Simulation summary

DFT (PBEsol) run on diffusion of the Ni vacancy along the coincidence interface of NiAl(110) with O-terminated α-quartz SiO2(0001), 15:8 heterointerface supercell, azimuthal angle 30°, misfit strain of 2.9% and 0.8% accommodated in SiO2 (remark: the same calculation in r2SCAN missed its lab check; an idealized interface) finished: barrier height for diffusive migration along [001] = 1.72 eV, barrier height for diffusive migration along [1-10] = 2.11 eV, excess migration barrier over bulk for the easiest direction = -0.92 eV, migration barrier in the easiest direction minus the bulk's, plus the segregation energy = -1.93 eV
PBEsol on r2SCAN geometries run on WC [P-6m2], Cd migration by the vacancy mechanism, on C's site, paired with a vacancy of C (remark: not checked against measurements; an upper bound; activation energies built on it missed their lab check) finished: migration energy in the (001) plane = 3.01 eV, upper bound on the migration barrier for three-dimensional diffusion = 5.01 eV, peak energy of the highest impurity–vacancy exchange step, measured from the most strongly bound impurity–vacancy pair = 1.71 eV
optB86b-vdW on r2SCAN geometries run on IrSi (iridium monosilicide) [Pnma], migration of the Na interstitial, short axis b, intermediate axis a, long axis c (remark: not checked against measurements) finished: energy barrier for migration parallel to [010] = 1.77 eV, migration barrier in all three dimensions = 2.13 eV, highest saddle-point energy along the Na diffusion path relative to bulk Na = 4.78 eV, relative energy of the true interstitial configuration, referenced to the most stable configuration with the atom on a host site = 1.23 eV, direct interstitial hopping barrier (no intermediate substitutional configuration) = 0.89 eV
optB86b-vdW on r2SCAN geometries run on NbB2 (niobium diboride) [P6/mmm], Ag diffusion by exchange with a vacancy, on the Nb sublattice, in a pair with one Nb vacancy (remark: not checked against measurements; an upper bound; activation energies built on it missed their lab check) finished: migration energy in the (001) plane = 5.39 eV, upper bound on the migration barrier for three-dimensional diffusion = 7.99 eV, peak energy of the highest impurity–vacancy exchange step, measured from the most strongly bound impurity–vacancy pair = 0.36 eV
optB86b-vdW on r2SCAN geometries run on TaSi2 (tantalum disilicide) [P6_222], Pd diffusion by exchange with a vacancy, on the Ta sublattice, in a pair with one Ta vacancy (remark: not checked against measurements; an upper bound; activation energies built on it missed their lab check) finished: migration barrier in all three dimensions = 5.17 eV, peak energy of the highest impurity–vacancy exchange step, measured from the most strongly bound impurity–vacancy pair = 4.57 eV
PBEsol on r2SCAN geometries run on NbSi2 [P6222], Rh migration by the vacancy mechanism, on Nb's site, paired with a vacancy of Nb (remark: not checked against measurements; an upper bound; activation energies built on it missed their lab check) finished: energy barrier for migration parallel to [001] = 4.97 eV, upper bound on the migration barrier for three-dimensional diffusion = 5.09 eV, peak energy of the highest impurity–vacancy exchange step, measured from the most strongly bound impurity–vacancy pair = 4.02 eV
RPBE run on diffusion of the pair of substitutional Ru and a vacancy on Rh sites in bulk CsCl-type RhAl (remark: not checked against measurements) finished: barrier to migration = 3.76 eV
r2SCAN meta-GGA run on Ta [Im-3m], Zn migration by the vacancy mechanism, path: the lowest for long-range travel, on Ta's site, paired with a vacancy of Ta finished: activation barrier for hopping = 0.94 eV
RPBE run on diffusion of the pair of substitutional S and a vacancy on Ir sites along the Σ3 (111)[1-10] symmetric tilt grain boundary in CsCl-type IrAl (remark: not checked against measurements; a path might leave an antisite behind; a lower path may exist) finished: barrier height for diffusive migration along [1-10] = 1.85 eV, barrier height for diffusive migration along [11-2] = 1.85 eV, excess migration barrier over bulk for the easiest direction = -2.27 eV, migration barrier in the easiest direction minus the bulk's, plus the segregation energy = -3.70 eV
RPBE on r2SCAN geometries run on VN (vanadium nitride) [P-6m2], Au diffusion by exchange with a vacancy, on the N sublattice, in a pair with one N vacancy (remark: not checked against measurements; an upper bound; activation energies built on it missed their lab check) finished: migration energy in the (001) plane = 3.41 eV, upper bound on the migration barrier for three-dimensional diffusion = 3.41 eV, peak energy of the highest impurity–vacancy exchange step, measured from the most strongly bound impurity–vacancy pair = 1.55 eV
r2SCAN meta-GGA run on Zr (zirconium) [P6_3/mmc], Ir diffusion by exchange with a vacancy, on the Zr sublattice, in a pair with one Zr vacancy (remark: not checked against measurements) finished: migration energy in the (001) plane = 1.02 eV, upper bound on the migration barrier for three-dimensional diffusion = 1.20 eV, peak energy of the highest impurity–vacancy exchange step, measured from the most strongly bound impurity–vacancy pair = 1.02 eV, vacancy–solute binding energy, positive for attraction = 0.24 eV
r2SCAN meta-GGA run on TiSi2 (titanium disilicide) [Cmcm], Be diffusion by exchange with a vacancy, replacing silicon, paired with a silicon vacancy, with a < c < b (remark: not checked against measurements; activation energies built on it missed their lab check) finished: migration energy in the (010) plane = 1.20 eV, upper bound on the migration barrier for three-dimensional diffusion = 1.82 eV, peak energy of the highest impurity–vacancy exchange step, measured from the most strongly bound impurity–vacancy pair = 1.20 eV
optB86b-vdW on r2SCAN geometries run on HfC [Fm-3m], Os migration by the interstitial mechanism (remark: not checked against measurements) finished: migration barrier in all three dimensions = 0.97 eV, highest saddle-point energy along the Os diffusion path relative to bulk Os = 10.48 eV
PBEsol on r2SCAN geometries run on ZrC (zirconium carbide) [Fm-3m], Hf diffusion by exchange with a vacancy, on the Zr sublattice, in a pair with one Zr vacancy (remark: not checked against measurements; a lower resting form isn't counted; a lower path may be missing; activation energies built on it missed their lab check) finished: migration barrier in all three dimensions = 4.98 eV, peak energy of the highest impurity–vacancy exchange step, measured from the most strongly bound impurity–vacancy pair = 4.98 eV
RPBE run on diffusion of the pair of substitutional P and a vacancy on Si sites along the (103)[010] symmetric tilt grain boundary in C11b WSi2 (remark: not checked against measurements) finished: barrier height for diffusive migration along [010] = 1.56 eV, barrier height for diffusive migration along [-301] = 1.81 eV, excess migration barrier over bulk for the easiest direction = 0.67 eV, migration barrier in the easiest direction minus the bulk's, plus the segregation energy = -0.38 eV
RPBE on r2SCAN geometries run on Mo2C (dimolybdenum carbide) [Pbcn], La diffusion by exchange with a vacancy, replacing molybdenum, paired with a molybdenum vacancy, with a < c < b (remark: not checked against measurements; activation energies built on it missed their lab check) finished: energy barrier for migration parallel to [20-1] = 4.56 eV, upper bound on the migration barrier for three-dimensional diffusion = 4.74 eV, peak energy of the highest impurity–vacancy exchange step, measured from the most strongly bound impurity–vacancy pair = 3.78 eV
optB86b-vdW on r2SCAN geometries run on Ti2CN [I4_1/amd], Cd diffusion by exchange with a vacancy, ordered alloy, substitutional on the Ti site, paired with a Ti vacancy (remark: not checked against measurements; activation energies built on it missed their lab check) finished: migration barrier in all three dimensions = 4.19 eV, peak energy of the highest impurity–vacancy exchange step, measured from the most strongly bound impurity–vacancy pair = 1.44 eV
optB86b-vdW on r2SCAN geometries run on Os (osmium) [P6_3/mmc], Mn diffusion by exchange with a vacancy, on the Os sublattice, in a pair with one Os vacancy (remark: not checked against measurements) finished: migration energy in the (001) plane = 2.73 eV, upper bound on the migration barrier for three-dimensional diffusion = 2.80 eV, peak energy of the highest impurity–vacancy exchange step, measured from the most strongly bound impurity–vacancy pair = 1.68 eV, vacancy–solute binding energy, positive for attraction = -0.14 eV
r2SCAN meta-GGA run on diffusion of the interstitial F along the Σ3 (112)[1-10] symmetric tilt grain boundary in L12 Al3Sc (remark: not checked against measurements) finished: barrier height for diffusive migration along [1-10] = 0.72 eV, barrier height for diffusive migration along [11-1] = 1.28 eV, excess migration barrier over bulk for the easiest direction = 0.13 eV, migration barrier in the easiest direction minus the bulk's, plus the segregation energy = -0.99 eV
RPBE on r2SCAN geometries run on RuSi (ruthenium monosilicide) [Pm-3m], Sn diffusion by exchange with a vacancy, initial configuration Sn on Ru site plus V(Ru), ground-state pair has Sn shifted to the Si site (remark: not checked against measurements; an upper bound; activation energies built on it missed their lab check) finished: migration barrier in all three dimensions = 3.06 eV, peak energy of the highest impurity–vacancy exchange step, measured from the most strongly bound impurity–vacancy pair = 1.13 eV
r2SCAN meta-GGA run on diffusion of the interstitial B along the coincidence interface of tetragonal MoSi2(110) with Ta-terminated WC-type TaN(0001), 4:9 heterointerface supercell, azimuthal angle 0.1°, misfit strain of 2.8% and 2.5% accommodated in TaN (remark: this method missed its lab check; an idealized interface) finished: barrier height for diffusive migration along [-111] = 1.92 eV, activation energy for in-plane migration normal to [-111] = 2.43 eV, excess migration barrier over bulk for the easiest direction = -0.23 eV, migration barrier in the easiest direction minus the bulk's, plus the segregation energy = -2.07 eV
RPBE run on diffusion of the pair of substitutional S and a vacancy on Al sites along the coincidence interface of Al3Sc(111) with Ti-terminated TiN(111), matched at 1:4 surface cells, rotated by 0°, TiN strained by -3.4% and -3.4% (remark: the same calculation in r2SCAN missed its lab check; an idealized interface) finished: barrier height for diffusive migration along [10-1] = 1.23 eV, barrier height for diffusive migration along [-12-1] = 1.23 eV, excess migration barrier over bulk for the easiest direction = 0.00 eV, migration barrier in the easiest direction minus the bulk's, plus the segregation energy = -0.35 eV
r2SCAN meta-GGA run on cubic Sc2O3 [Ia-3], As migration by the interstitial mechanism, path: the lowest for long-range travel, charge -1 (remark: not checked against measurements) finished: activation barrier for hopping = 1.19 eV, migration volume (positive if pressure raises the barrier) = 4.0 Å^3, lowest slope of migration energy vs. tensile biaxial strain in the (001) plane among hop orientations = -209 meV/%, strain derivative of the migration barrier for biaxial strain in the (001) plane (tensile positive), maximum over orientations = 38 meV/%, min. dE_m/dε over orientations (uniaxial stress ∥ [110], tensile ε > 0) = -118 meV/%, max. dE_m/dε over orientations (uniaxial stress ∥ [110], tensile ε > 0) = 52 meV/%
DFT (PBEsol) run on diffusion of the interstitial O along the coincidence interface of Si-terminated NiSi2(111) with Ti-terminated TiN(111), 7:12 heterointerface supercell, azimuthal angle 10.9°, misfit strain of -2.8% and -2.8% accommodated in TiN (remark: the same calculation in r2SCAN missed its lab check; an idealized interface) finished: barrier height for diffusive migration along [-101] = 1.16 eV, barrier height for diffusive migration along [1-21] = 1.16 eV, excess migration barrier over bulk for the easiest direction = 0.41 eV, migration barrier in the easiest direction minus the bulk's, plus the segregation energy = -1.48 eV
RPBE run on diffusion of the pair of substitutional B and a vacancy on Si sites along the (011) twin boundary in MnP-type NiSi (remark: not checked against measurements) finished: barrier height for diffusive migration along [100] = 1.04 eV, barrier height for diffusive migration along [01-1] = 0.91 eV, excess migration barrier over bulk for the easiest direction = 0.14 eV, migration barrier in the easiest direction minus the bulk's, plus the segregation energy = -0.27 eV
PBEsol on r2SCAN geometries run on HfB2 [P6/mmm], K migration by the vacancy mechanism, on Hf's site, paired with a vacancy of Hf (remark: not checked against measurements; activation energies built on it missed their lab check) finished: migration energy in the (001) plane = 5.44 eV, upper bound on the migration barrier for three-dimensional diffusion = 8.88 eV, peak energy of the highest impurity–vacancy exchange step, measured from the most strongly bound impurity–vacancy pair = 1.99 eV
r2SCAN meta-GGA run on TiB2 (titanium diboride) [P6/mmm], Mn diffusion by exchange with a vacancy, on the Ti sublattice, in a pair with one Ti vacancy (remark: not checked against measurements; activation energies built on it missed their lab check) finished: migration energy in the (001) plane = 5.52 eV, upper bound on the migration barrier for three-dimensional diffusion = 8.71 eV, peak energy of the highest impurity–vacancy exchange step, measured from the most strongly bound impurity–vacancy pair = 3.21 eV
HSE06 hybrid DFT run on cubic boron arsenide, migration of the Be interstitial, path: the lowest for long-range travel, charge +2 (remark: not checked against measurements) finished: activation barrier for hopping = 1.30 eV, migration volume (positive if pressure raises the barrier) = 2.6 Å^3, strain derivative of the migration barrier for biaxial strain in the (001) plane (tensile positive) = -36 meV/%, min. dE_m/dε over orientations (uniaxial stress ∥ [110], tensile ε > 0) = -27 meV/%, max. dE_m/dε over orientations (uniaxial stress ∥ [110], tensile ε > 0) = -8 meV/%
r2SCAN meta-GGA run on Ta4N5 [I4/m], migration of the Ti interstitial (remark: not checked against measurements) finished: energy barrier for migration parallel to [001] = 5.18 eV, upper bound on the migration barrier for three-dimensional diffusion = 5.21 eV, highest saddle-point energy along the Ti diffusion path relative to bulk Ti = 4.06 eV
optB86b-vdW on r2SCAN geometries run on Ti2AlC [P6_3/mmc], migration of the vanadium interstitial (remark: not checked against measurements) finished: migration energy in the (001) plane = 0.42 eV, upper bound on the migration barrier for three-dimensional diffusion = 4.75 eV, highest saddle-point energy along the V diffusion path relative to bulk V = 2.61 eV
optB86b-vdW on r2SCAN geometries run on Al (aluminum) [Fm-3m], Os diffusion by exchange with a vacancy, on the Al sublattice, in a pair with one Al vacancy (remark: not checked against measurements) finished: migration barrier in all three dimensions = 1.96 eV, peak energy of the highest impurity–vacancy exchange step, measured from the most strongly bound impurity–vacancy pair = 1.96 eV, vacancy–solute binding energy, positive for attraction = -0.05 eV
RPBE on r2SCAN geometries run on Nb (niobium) [Im-3m], Li diffusion by exchange with a vacancy, on the Nb sublattice, in a pair with one Nb vacancy (remark: not checked against measurements) finished: migration barrier in all three dimensions = 0.60 eV, peak energy of the highest impurity–vacancy exchange step, measured from the most strongly bound impurity–vacancy pair = 0.30 eV, vacancy–solute binding energy, positive for attraction = 0.21 eV